First-principles data

## Zr2SiSb3 [P-4m2]
r2SCAN meta-GGA results
second-highest principal plasma energy divided by the highest: 1
solar absorption efficiency of a flat surface: 48 %
T_vis (daylight, 10 nm thick film): 14 %
plasmonic quality factor −ε1/ε2 at 633 nm: 0.00
spectral reflectance at 633 nm: 53 %
633 nm reflectivity contrast between light polarizations: 3 points

## Ta2Cr2C3 [C2/m]
r2SCAN meta-GGA results
second-highest principal plasma energy divided by the highest: 0.92
solar absorption efficiency of a flat surface: 45 %
T_vis (daylight, 10 nm thick film): 23 %
plasmonic quality factor −ε1/ε2 at 633 nm: 0.00
spectral reflectance at 633 nm: 55 %
633 nm reflectivity contrast between light polarizations: 6 points

## L10 NiPt [P4/mmm]
r2SCAN meta-GGA results
second-highest principal plasma energy divided by the highest: 1
solar absorption efficiency of a flat surface: 27 %
T_vis (daylight, 10 nm thick film): 19 %
plasmonic quality factor −ε1/ε2 at 300 nm: 0.601
spectral reflectance at 300 nm: 54 %
300 nm reflectivity contrast between light polarizations: 2 points

## NbZn2Ga [P4/mmm]
r²SCAN+rVV10 results
second-highest principal plasma energy divided by the highest: 1
solar absorption efficiency of a flat surface: 52 %
T_vis (daylight, 200 nm thick film): 0.00 %
plasmonic quality factor −ε1/ε2 at 555 nm: 0.00
spectral reflectance at 555 nm: 44 %
555 nm reflectivity contrast between light polarizations: 3 points

## SrCuGe3 [I4mm]
r2SCAN meta-GGA results
second-highest principal plasma energy divided by the highest: 1
solar absorption efficiency of a flat surface: 39 %
T_vis (daylight, 10 nm thick film): 25 %
plasmonic quality factor −ε1/ε2 at 633 nm: 0.08
spectral reflectance at 633 nm: 60 %
633 nm reflectivity contrast between light polarizations: 10 points

## W2N3 [Cm]
r2SCAN meta-GGA results
remark: only rough, in a semimetal
second-highest principal plasma energy divided by the highest: 0.87

## epsilon-Fe2N-type V2C
r2SCAN meta-GGA results
second-highest principal plasma energy divided by the highest: 0.80
solar absorption efficiency of a flat surface: 42 %
T_vis (daylight, 10 nm thick film): 18 %
plasmonic quality factor −ε1/ε2 at 633 nm: 0.00
spectral reflectance at 633 nm: 58 %
633 nm reflectivity contrast between light polarizations: 2 points

## Ta2Ge [Pnma]
r²SCAN+rVV10 results
second-highest principal plasma energy divided by the highest: 0.97
solar absorption efficiency of a flat surface: 43 %
T_vis (daylight, 10 nm thick film): 20 %
plasmonic quality factor −ε1/ε2 at 1550 nm: 0.00
spectral reflectance at 1550 nm: 65 %
1550 nm reflectivity contrast between light polarizations: 11 points

## GaTi3N2 [P63/mmc]
r2SCAN meta-GGA results
second-highest principal plasma energy divided by the highest: 1
solar absorption efficiency of a flat surface: 39 %
T_vis (daylight, 10 nm thick film): 23 %
plasmonic quality factor −ε1/ε2 at 633 nm: 0.33
spectral reflectance at 633 nm: 63 %
633 nm reflectivity contrast between light polarizations: 0 points

## Nb2V2C3 [C2/m]
r2SCAN meta-GGA results
second-highest principal plasma energy divided by the highest: 0.98
solar absorption efficiency of a flat surface: 44 %
T_vis (daylight, 10 nm thick film): 23 %
plasmonic quality factor −ε1/ε2 at 633 nm: 0.00
spectral reflectance at 633 nm: 55 %
633 nm reflectivity contrast between light polarizations: 4 points

## Cu3Cr3Te8 [R-3m]
r2SCAN meta-GGA results
second-highest principal plasma energy divided by the highest: 1
solar absorption efficiency of a flat surface: 56 %
T_vis (daylight, 10 nm thick film): 39 %
plasmonic quality factor −ε1/ε2 at 633 nm: 0.00
spectral reflectance at 633 nm: 36 %
633 nm reflectivity contrast between light polarizations: 2 points

## HfTi4N4 [I4/m]
r2SCAN meta-GGA results
second-highest principal plasma energy divided by the highest: 0.89
solar absorption efficiency of a flat surface: 36 %
T_vis (daylight, 10 nm thick film): 24 %
plasmonic quality factor −ε1/ε2 at 633 nm: 0.33
spectral reflectance at 633 nm: 65 %
633 nm reflectivity contrast between light polarizations: 4 points

## TlSn3Te4 [Cmmm]
r2SCAN meta-GGA results
second-highest principal plasma energy divided by the highest: 0.99
solar absorption efficiency of a flat surface: 40 %
T_vis (daylight, 200 nm thick film): 0.00 %
plasmonic quality factor −ε1/ε2 at 555 nm: 0.27
spectral reflectance at 555 nm: 65 %
555 nm reflectivity contrast between light polarizations: 4 points

## Co3Al2B2 [P2/m]
r2SCAN meta-GGA results
second-highest principal plasma energy divided by the highest: 0.80
solar absorption efficiency of a flat surface: 51 %
T_vis (daylight, 10 nm thick film): 31 %
plasmonic quality factor −ε1/ε2 at 532 nm: 0.00
spectral reflectance at 532 nm: 43 %
532 nm reflectivity contrast between light polarizations: 4 points

## α-Sr2CrO4 [I4/mmm]
r2SCAN meta-GGA results
second-highest principal plasma energy divided by the highest: 0.05
solar absorption efficiency of a flat surface: 79 %
T_vis (daylight, 10 nm thick film): 75 %
plasmonic quality factor −ε1/ε2 at 633 nm: 0.00
spectral reflectance at 633 nm: 19 %
average interband ε2 from 800 to 2500 nm: 0.7

## Co13Ga3 [Amm2]
r2SCAN meta-GGA results
second-highest principal plasma energy divided by the highest: 1
solar absorption efficiency of a flat surface: 33 %
T_vis (daylight, 200 nm thick film): 0.00 %
plasmonic quality factor −ε1/ε2 at 555 nm: 0.44
spectral reflectance at 555 nm: 62 %
555 nm reflectivity contrast between light polarizations: 1 points

## Cu3Cr4Te8 [Imm2]
r2SCAN meta-GGA results
second-highest principal plasma energy divided by the highest: 0.94
solar absorption efficiency of a flat surface: 62 %
T_vis (daylight, 10 nm thick film): 34 %
plasmonic quality factor −ε1/ε2 at 633 nm: 0.00
spectral reflectance at 633 nm: 39 %
633 nm reflectivity contrast between light polarizations: 3 points

## NiVTe2 [Pmna]
r²SCAN+rVV10 results
remark: only rough, in a semimetal
second-highest principal plasma energy divided by the highest: 0.64

## ZrTa3N6 [P21/m]
r2SCAN meta-GGA results
second-highest principal plasma energy divided by the highest: 0.57
solar absorption efficiency of a flat surface: 67 %
T_vis (daylight, 10 nm thick film): 53 %
plasmonic quality factor −ε1/ε2 at 633 nm: 0.00
spectral reflectance at 633 nm: 29 %
633 nm reflectivity contrast between light polarizations: 5 points

## Bi3Se4 [R-3m]
r²SCAN+D4 results
second-highest principal plasma energy divided by the highest: 1
solar absorption efficiency of a flat surface: 51 %
1064 nm reflectivity contrast between light polarizations: 1 points

## Ni2BiS [P4/nmm]
r2SCAN meta-GGA results
second-highest principal plasma energy divided by the highest: 0.74
solar absorption efficiency of a flat surface: 35 %
T_vis (daylight, 200 nm thick film): 0.00 %
plasmonic quality factor −ε1/ε2 at 555 nm: 0.45
spectral reflectance at 555 nm: 63 %
555 nm reflectivity contrast between light polarizations: 2 points

## YPdAl [Pnma]
r2SCAN meta-GGA results
second-highest principal plasma energy divided by the highest: 0.92
solar absorption efficiency of a flat surface: 40 %
T_vis (daylight, 200 nm thick film): 0.00 %
plasmonic quality factor −ε1/ε2 at 555 nm: 0.23
spectral reflectance at 555 nm: 57 %
555 nm reflectivity contrast between light polarizations: 15 points

## ordered FeGa0.2Al0.8 [P4/mmm]
r2SCAN meta-GGA results
second-highest principal plasma energy divided by the highest: 1
solar absorption efficiency of a flat surface: 45 %
T_vis (daylight, 10 nm thick film): 21.4 %
plasmonic quality factor −ε1/ε2 at 555 nm: 0.00
spectral reflectance at 555 nm: 53 %
555 nm reflectivity contrast between light polarizations: 9 points

## Ti3VC4 [Cmmm]
r2SCAN meta-GGA results
second-highest principal plasma energy divided by the highest: 0.92
solar absorption efficiency of a flat surface: 50 %
T_vis (daylight, 200 nm thick film): 0.00 %
plasmonic quality factor −ε1/ε2 at 555 nm: 0.00
spectral reflectance at 555 nm: 50 %
555 nm reflectivity contrast between light polarizations: 1 points

## stannite-type Cu2ZnGeTe4
r²SCAN+rVV10 results
remark: only rough, in a semimetal
second-highest principal plasma energy divided by the highest: 1

## BiSc4Te3 [R-3m]
r2SCAN meta-GGA results
second-highest principal plasma energy divided by the highest: 1
solar absorption efficiency of a flat surface: 57 %
T_vis (daylight, 10 nm thick film): 53 %
plasmonic quality factor −ε1/ε2 at 633 nm: 0.00
spectral reflectance at 633 nm: 31 %
633 nm reflectivity contrast between light polarizations: 4 points

## Bi10Te3 [R-3m]
r2SCAN meta-GGA results
remark: only rough, in a semimetal
second-highest principal plasma energy divided by the highest: 1

## LaMn2Si2 [I4/mmm]
r2SCAN meta-GGA results
second-highest principal plasma energy divided by the highest: 0.77
solar absorption efficiency of a flat surface: 52 %
T_vis (daylight, 10 nm thick film): 20 %
plasmonic quality factor −ε1/ε2 at 633 nm: 0.00
spectral reflectance at 633 nm: 49 %
633 nm reflectivity contrast between light polarizations: 8 points

## VCrB4 [P6/mmm]
r2SCAN meta-GGA results
second-highest principal plasma energy divided by the highest: 1
solar absorption efficiency of a flat surface: 40 %
T_vis (daylight, 10 nm thick film): 25 %
plasmonic quality factor −ε1/ε2 at 633 nm: 0.21
spectral reflectance at 633 nm: 59 %
633 nm reflectivity contrast between light polarizations: 9 points

## TiMo5 [C2/m]
r²SCAN+D4 results
second-highest principal plasma energy divided by the highest: 0.96
solar absorption efficiency of a flat surface: 33 %

## Li2YSi2 [I4/mmm]
r²SCAN+rVV10 results
second-highest principal plasma energy divided by the highest: 1
solar absorption efficiency of a flat surface: 51 %
T_vis (daylight, 10 nm thick film): 34 %
plasmonic quality factor −ε1/ε2 at 633 nm: 0.00
spectral reflectance at 633 nm: 38 %
633 nm reflectivity contrast between light polarizations: 5 points

## CaAlGe2 [P-3m1]
r2SCAN meta-GGA results
second-highest principal plasma energy divided by the highest: 1
solar absorption efficiency of a flat surface: 57 %
T_vis (daylight, 200 nm thick film): 0.00 %
plasmonic quality factor −ε1/ε2 at 555 nm: 0.00
spectral reflectance at 555 nm: 46 %
555 nm reflectivity contrast between light polarizations: 5 points